DFT-PBEsol run on individual Cu atom on the (110) surface of Rh finished: distance to the nearest Rh atom (at the easiest hop's saddle) = 2.38 Å, height above the clean surface's outermost atom (at the easiest hop's saddle) = 1.21 Å, Bader charge (at the easiest hop's saddle) = 0.14 e, magnitude of its Hirshfeld spin moment (at the easiest hop's saddle) = 0.00 μB